Calculated properties

With r2SCAN+rVV10, we obtain for an isolated Sn adatom on Cl-terminated Si(100)-(2×1) (one Cl per dimer atom) (remark: this method missed its lab check on barriers; the adatom is metastable, as it's lower once it enters or rearranges the surface; may depend on the cell and k-mesh) a hopping diffusion barrier in the easiest direction of 0.700 eV and a hopping diffusion barrier in the second easiest direction of 0.751 eV. With a mean-field microkinetic model on optB88-vdW//rev-vdW-DF2 (worse than guessing on published processes), we obtain for thermal ALD of CuAl2 on Al/Cu-terminated θ-CuAl2(101) from Cu(hfac)(cod), then AlI3, then H2 (doses: 10 Pa for 2 s then 100 Pa for 10 s then 100 Pa for 10 s, with 5 s purges, cod: 1,5-cyclooctadiene, hfac: hexafluoroacetylacetonate) (remark: this model missed its lab check; the precursor already loosens a ligand as it lands; the model has no sink for the precursor's carbon, so any that stays limits growth; saturation is unsure, as dense layers rebuild the surface; no growth of CuAl2; that may be false, as this functional puts deposition too far uphill; not yet steady) a net Al growth per cycle (400 °C) of 0.00 atoms/nm² and a net Cu growth per cycle (400 °C) of 0.014 atoms/nm². With r2SCAN+rVV10, we obtain for the band of the bend of OH bonded to Si (mixed with the motion of the slab's own bonds; Si-O stretch of OH bonded to Si; the lower in wavenumber of 2 such; one mode per cell) at the reacting site after the step Mg-O-H* + HfCl4 → Mg-O-HfCl3* + HCl (earlier: MgCp2 binds at O-H and loses Cp as CpH, then H2O replaces the grafted group's Cp with OH, releasing CpH) on hydroxylated (101) face of α-cristobalite SiO₂ with 4.9 OH nm⁻² present as single silanols (in-plane cell area of 1.6 nm²) (remark: such values missed their lab check in r2SCAN+rVV10; the product may have lower forms; less sure, as it couples to atoms that were held) a harmonic wavenumber of 862 cm-1. Calculations on a single Al adatom at a triangular-microfacet step edge (B step) on the (0001) face of Hf with transition-state theory on RPBE with PBEsol's prefactor (remark: the same calculation in r2SCAN+rVV10 missed its lab check on barriers) yield a rate per path of hopping along the step's foot (25 °C) of 330000 s⁻¹, a rate per path of hopping along the step's foot (100 °C) of 8.6e+06 s⁻¹, a rate per path of hopping along the step's foot (250 °C) of 3.5e+08 s⁻¹ and a rate per path of hopping along the step's foot (400 °C) of 2.8e+09 s⁻¹. With harmonic transition-state theory on rev-vdW-DF2, we obtain for the dissociation of Mo(NH₂)(PF₃)* into Mo(NH₂)* and PF₃* on Mo/N-terminated β-Mo₂N(001) (remark: this method missed its lab check on barriers; further bonds break past the saddle) a log10 of the forward rate constant in s⁻¹ (200 °C) of 8.5, a log10 of the forward rate constant in s⁻¹ (300 °C) of 9.3, a log10 of the forward rate constant in s⁻¹ (400 °C) of 9.9 and a log10 of the backward rate constant in s⁻¹ (300 °C, per site at unit coverages) of 13.1. Calculations on N(CH3)2 adsorbed on Al-terminated Al3Ta(110) precovered with 17.2 Al per nm² (1.4 nm² cell) with optB88-vdW//rev-vdW-DF2 (remark: the same calculation in rev-vdW-DF2 missed its lab check on clean surfaces) yield a formation energy (against CH4(g), NH3(g) and H2(g)) of 0.58 eV and a change in adsorption energy from the clean surface (positive if weaker) of 0.06 eV. Calculations on the gas-phase protolysis ScBr3 + H2O2 → Sc(OOH)Br2 + HBr with ωB97X-D3(BJ) yield a reaction entropy at 298 K and 1 bar of -6.6 J/(mol K) and a zero-point contribution to the reaction enthalpy of -9.7 kJ/mol. Calculations on a niobium atom occupying a hafnium lattice site neighboring a silicon atom occupying a hafnium lattice site in baddeleyite-type HfO₂ (charge -1, spin 1, about C1 symmetry, nucleus: Nb with 7 O at 2.10 to 2.31 Å, part of the defect and with the most spin) with HSE06 (remark: not checked against measurements) yield a quadrupole coupling eQVzz/h of ⁹³Nb of -59.3 MHz and a field-gradient asymmetry η of 0.75. Calculations on amorphous Ru54Al36O10 (melt-quenched) with PBEsol (remark: its elements have begun to separate, so it may depend on the cell's size; a learned potential made the glass) yield a shortest distance from O to the nearest O of 2.31 Å, a shortest distance from O to the nearest Al of 1.72 Å, a shortest distance from O to the nearest Ru of 2.16 Å, a shortest distance from Al to the nearest Al of 2.51 Å, a shortest distance from Al to the nearest Ru of 2.35 Å and a shortest distance from Ru to the nearest Ru of 2.32 Å. With r2SCAN on HSE06 geometries, we obtain for Ge on Zr's site next to Nb on Zr's site in monoclinic ZrO2 (space group P21/c) (charge -2, spin 1/2, about C1 symmetry, nucleus: O with 1 Nb at 2.15 Å and 3 Zr at 2.17 to 2.28 Å, 2.15 Å from the atom with the most spin) (remark: in a test radical the isotropic part was over 25% off the all-electron value) an isotropic ¹⁷O hyperfine coupling a of -1.24 MHz and an axial ¹⁷O hyperfine coupling b (A∥ = a + 2b) of -3.13 MHz. With r2SCAN, we obtain for a substitutional arsenic impurity neighboring a substitutional antimony impurity in diamond-cubic Ge (experimental lattice constants, q = 0) a Bader charge of Ge (mean over 3 atoms 2.7 Å from the defect's centre) of 0.09 e, a Bader charge of Ge (mean over 3 atoms 3.8 Å from the defect's centre) of -0.03 e, a Bader charge of Ge (mean over 3 atoms 4.0 Å from the defect's centre) of 0.01 e, a Bader charge of Ge (mean over 3 atoms 4.3 Å from the defect's centre) of 0.03 e, a Bader charge of Ge (mean over 3 atoms 5.0 Å from the defect's centre) of 0.01 e and a Bader charge of Ge (mean over 3 atoms 6.4 Å from the defect's centre) of -0.02 e. With PBEsol ΔSCF on r2SCAN+rVV10 geometries, we obtain for an N atom (in C4H13N2OSn; bonded to 2 C and Sn, and to Ga of the surface) of the adsorbed product of the step O-Sn(NMe2)3* + H2O → O-Sn(NMe2)2(OH)* + HNMe2 (earlier: Sn(NMe2)4 binds at O-H and loses NMe2 as HNMe2) on hydroxylated β-Ga2O3(010), with 5.8 terminal OH and 5.8 bridging OH per nm² (coverage 0.73 per nm²) (remark: not checked against measurements; the product may have lower forms) a core-level N 1s binding-energy shift (relative to N bonded to 2 C and Sn in gaseous Sn(NMe2)4) of 0.36 eV. With LAK with a full core hole on r2SCAN geometries, we obtain for an O atom (neighbours In at 2.04 Å (which has 4 O), In at 2.10 Å (5 O), In at 2.34 Å (5 O), In at 2.47 Å (6 O); 2.39 Å from the defect) at an O vacancy (charge +2; the missing O was bonded to 3 In and 1 Zn; nearest metals In at 2.3 Å, In at 2.3 Å, In at 2.6 Å, Zn at 2.7 Å and In at 3.3 Å) in amorphous In-Zn oxide (In:Zn = 2:1) (1 eV broadening, energy scale calibrated to ZnO's measured peak) (remark: such values missed their lab check; a learned potential made the glass; includes a lasting rearrangement of the glass) an onset of the O K-edge absorption (where the cross-section reaches 0.25 Mb) of 531.37 eV, a centroid of the O K-edge absorption (over 528 to 548 eV) of 538.21 eV, a peak energy of the O K-edge absorption (1st of 3 peaks) of 533.4 eV, a peak energy of the O K-edge absorption (2nd of 3 peaks) of 536.7 eV and a peak energy of the O K-edge absorption (3rd of 3 peaks) of 547.1 eV. Calculations on an O atom (neighbours Zn at 1.94 Å (which has 4 O), Zn at 1.97 Å (5 O), In at 2.04 Å (6 O)) in amorphous indium gallium zinc oxide with an atomic ratio of In:Ga:Zn = 2:2:1 (quenched structure 8, no defects, broadening of 1 eV, energy axis shifted so the ZnO peak matches experiment) with r2SCAN with a full core hole (remark: not checked against measurements; a learned potential made the glass) yield a peak cross-section of the O K-edge absorption (1st of 6 peaks) of 0.82 Mb, a peak cross-section of the O K-edge absorption (2nd of 6 peaks) of 0.76 Mb, a peak cross-section of the O K-edge absorption (3rd of 6 peaks) of 0.63 Mb, a peak cross-section of the O K-edge absorption (4th of 6 peaks) of 0.64 Mb, a peak cross-section of the O K-edge absorption (5th of 6 peaks) of 0.49 Mb and a peak cross-section of the O K-edge absorption (6th of 6 peaks) of 0.43 Mb. With LAK ΔSCF on r2SCAN geometries, we obtain for an O atom (neighbours Ga at 1.87 Å (which has 4 O), Zn at 1.94 Å (4 O), In at 2.13 Å (5 O); 2.86 Å from the defect) at an O vacancy (charge +2; the missing O was bonded to 1 In and 2 Zn; nearest metals Zn at 1.9 Å, Zn at 2.2 Å, Zn at 2.6 Å, In at 3.0 Å and In at 3.4 Å) in amorphous indium gallium zinc oxide with an atomic ratio of In:Ga:Zn = 1:1:4 (remark: not checked against measurements; a learned potential made the glass; without the cell's charged background, about 0.2 eV higher per unit of positive charge) a core-level O 1s binding-energy shift (relative to its element's mean in the defect-free film) of -0.28 eV. With r2SCAN+rVV10, we obtain for the etch step (*N)(*O)2Si(NH2) + HF(g) + HF(g) → (*O)2SiF(NH2) + *NH + HF(g) (HF breaking the Si-N back bond, with a second HF as the proton's relay) on amorphous Si₂N₂O terminated with 1.7 NH₂, 3.4 OH and 3.4 NH groups per nm² (at the Si atom initially bonded to two O (1.63, 1.64 Å) and two N (1.71, 1.72 Å), 1.72 Å bond cleaved, 1.18 nm² surface cell) (remark: one patch of a glass that a learned potential made; one site of one small amorphous model; the saddle covers only part of the step; the surface is metastable, as it has a lower form) a zero-point correction to the activation barrier (from the adsorbed state) of -0.04 eV and a zero-point correction to the transition-state energy (relative to the separated reactants) of 0.12 eV. Calculations on the reaction Ni(iPr-dad)* + O* → Ni* + CH3CH(CH3)NCH(O)CHNCH(CH3)CH3* on Ni(111) (iPr-dad: 1,4-diisopropyl-1,4-diazabutadiene) with harmonic transition-state theory on rev-vdW-DF2 (remark: this method missed its lab check on barriers; the saddle is only one stage's, and another may be higher; DFT didn't follow the whole path) yield a log10 of the forward rate constant in s⁻¹ (200 °C, per site at unit coverages) of -5.7, a log10 of the forward rate constant in s⁻¹ (300 °C, per site at unit coverages) of -2.4, a log10 of the forward rate constant in s⁻¹ (400 °C, per site at unit coverages) of 0.0 and a log10 of the backward rate constant in s⁻¹ (300 °C, per site at unit coverages) of 10.8. With PBEsol ΔSCF on r2SCAN geometries, we obtain for an Al atom (bonded to 5 O at 1.81 to 1.94 Å; 2.3 Å from the defect's centre; 3.4 Å into the amorphous Al2O3 from the electrode's outer plane) at an O vacancy (3.8 Å into the amorphous Al2O3 from the electrode's outer plane) in a stack of amorphous Al2O3 between W(110) electrodes with 6.2 more O per nm² (remark: atoms' shifts narrowly missed their lab check; one small model of the interface; the stack has a lower, rebuilt form; includes a wider rearrangement of the stack; a lower structure may be missing; a final state screened by an electron from the metal, up to 1 eV under the poorly screened one; the shift's zero is unsure by a few tenths of an eV; the frozen core made Al's shifts 12% off in test molecules) a core-level Al 2p binding-energy shift (relative to the mean line 3 to 5.5 Å from the metal in the amorphous Al2O3 without the defect) of 0.39 eV, an initial-state part of the Al 2p shift (relative to the mean line 3 to 5.5 Å from the metal in the amorphous Al2O3 without the defect) of 0.87 eV and a final-state (screening) part of the Al 2p shift (relative to the mean line 3 to 5.5 Å from the metal in the amorphous Al2O3 without the defect) of -0.48 eV. Calculations on the loss of one H atom from adsorbed BH₃ to the Mo(110) surface, leaving BH₂* and H*, at an oxygen precoverage of 10.7 atoms per nm² (in-plane cell area 1.12 nm²) with optB88-vdW//rev-vdW-DF2 (remark: not checked against measurements; the layer rearranges into a higher form than its reference, and a lower one may exist; the layer rearranges into a lower form than its reference; the layer has a lower arrangement that the search missed) yield a reaction energy (each species adsorbed separately) of -0.14 eV. With ωB97X-D3(BJ), we obtain for the gas-phase silylation Co(acac)2 + SiH2Cl2 → Co(SiHCl2)(acac) + Hacac (Hacac: acetylacetone (enol), acac: acetylacetonate) a reaction entropy at 298 K and 1 bar of 42.2 J/(mol K) and a zero-point contribution to the reaction enthalpy of 5.8 kJ/mol. With r2SCAN+rVV10, we obtain for a calcium atom occupying an antimony lattice site in stibnite Sb₂S₃ (space group Pnma) (substitutional on Wyckoff letter c (multiplicity 4), sulfur coordination number 6, mean neighbour distance 2.84 Å) a distance from the Ca atom to its nearest neighbour, S (charge +1) of 2.79 Å, a displacement of the Ca atom from the lattice site (charge +1) of 0.70 Å, a distance from the Ca atom to its nearest neighbour, S (charge -1) of 2.84 Å and a displacement of the Ca atom from the lattice site (charge -1) of 0.40 Å. With r2SCAN+rVV10, we obtain for the reaction La-O + NH3 → La-NH2 + H-O of one molecule with one La-O bond in La₂Hf₂O₇ (amorphous) (at one 2.41 Å bond picked for a low transition state and for a low product, with the attacked La bonded to 6 O, and the leaving O to 1 Hf and 2 La at angles of 86° and 117° to the bond, with the molecule beside it, before it reacts) (remark: a learned potential made the glass; other bonds change too) a Bader charge of the attacked La of 2.13 e, a Bader charge of the leaving O of -1.36 e, a Bader charge of the molecule's N of -1.42 e and a Bader charge of the transferred H of 0.45 e. With r2SCAN, we obtain for an indium atom occupying a gallium lattice site neighboring a magnesium atom occupying a gallium lattice site in wurtzite GaN (charge -1, Cs symmetry, local vibrational mode: the 2nd highest of 3, in a phonon gap) (remark: its lab check passed, but had no case like this) a harmonic wavenumber of 370 cm-1 and a harmonic wavenumber (²⁶Mg in place of ²⁴Mg at the defect's Mg) of 364 cm-1. Calculations on a sulfur atom occupying a nitrogen lattice site neighboring a silicon atom occupying a boron lattice site in cubic BN (defect charge 0, Cs point symmetry) with PBEsol at r2SCAN's lattice (remark: may depend on the cell's size and k-points) yield a bond length Si-N (the shortest at the defect) of 1.657 Å. Calculations on a C atom (bonded to 3 F and C) of intact adsorbed CF3COOH on adsorbate-free Co (0001) facet (at a coverage of 1.19/nm²) with r2SCAN+rVV10 yield a shortest bond length C-F of 1.34 Å, a longest bond length C-F of 1.35 Å, a bond length C-C of 1.52 Å and a height above the adsorbate-free surface's top heavy atom of 3.1 Å. With HISS, we obtain for V_O+N near the a-Al₂O₃/ZnO(11-20) interface (at a depth of 0.5 Å in amorphous Al₂O₃ from interface 1) (remark: one site in one model; a lower structure may be missing; the defect moves or rebonds away from this site; includes a wider rearrangement of the stack; not checked against measurements) a binding energy (positive if bound) relative to a free N atom (Fermi level at the VBM of ZnO) of 4.05 eV. With B3LYP-D4/C-PCM, we obtain for the first intermediate formed when water, aided by H₃PO₄, cleaves the Si-N bond of the silicon nitride model cluster SiF₃-NHSi(OH)₃ in aqueous solution (3 further explicit waters, etchant at 1 mol/L, associative path; at this point: adduct) a Si-N distance (bond to the leaving group) of 1.716 Å, a Si-O distance (new bond) of 1.836 Å and an angle between the new bond and the bond to the leaving group of 91 degrees. Calculations on diffusion of interstitial chlorine in W (space group Pm-3n) (at the highest-energy saddle point for 3D diffusion, Cl coordinated by 5 W) with r2SCAN (remark: rough, from a coarse k-mesh) yield a relaxation volume of 18.3 Å³. With r2SCAN+rVV10 on r2SCAN geometries, we obtain for cleavage through a sheet of Sn on Cu sites in the (111) plane of Cu (space group Fm-3m) (2.01 Sn per nm² or 1 per 9 primitive cells of the plane, neutral cell, cut between atomic planes 2.06 Å apart) (remark: the same calculation in r2SCAN missed its lab check) a change in the relaxed work of separation per Sn atom (its segregation energy from the crystal to the new surface, negative if it embrittles) of -1.56 eV and a relative change in the relaxed work of separation (from the pure crystal's) of -13.5 %. Calculations on B trapped at a vacancy of C in WC (space group P-6m2) with r2SCAN+rVV10 on rescaled r2SCAN geometries (remark: not checked against measurements) yield a log10 of the vacancies per host atom needed to trap half of the B (100 °C) of -35.8, a log10 of the vacancies per host atom needed to trap half of the B (400 °C) of -20.0 and a log10 of the vacancies per host atom needed to trap half of the B (800 °C) of -12.7. Calculations on Ni3Al (space group Pm-3m) (L12 structure, in tension along [111], other stresses relaxed) with r2SCAN (remark: the same calculation in PBEsol missed its lab check; in PBEsol an instability sets in before the peak) yield an ideal tensile strength (first peak of the true stress) of 35.6 GPa. Calculations on gaseous CBr2I (name: dibromoiodomethyl radical) with binary-encounter-Bethe (BEB) theory on G0W0 levels//ωB97X-D3(BJ) (remark: not checked against measurements) yield an electron-impact ionization rate coefficient (Maxwellian electrons, kT = 2 eV) of 7.2e-16 m³/s, an electron-impact ionization rate coefficient (Maxwellian electrons, kT = 3 eV) of 5.2e-15 m³/s, an electron-impact ionization rate coefficient (Maxwellian electrons, kT = 5 eV) of 3e-14 m³/s and an electron-impact ionization rate coefficient (Maxwellian electrons, kT = 10 eV) of 1.3e-13 m³/s.